First-principles data

With HSE06 at r2SCAN's lattice, we obtain for chlorine incorporated on the carbon sublattice neighboring gallium incorporated on the silicon sublattice (Cl_C–Ga_Si) in 4H-SiC (4H polytype, charge -2, C1 symmetry) a defect bond length d_Cl-Si (shortest) of 2.142 angstrom.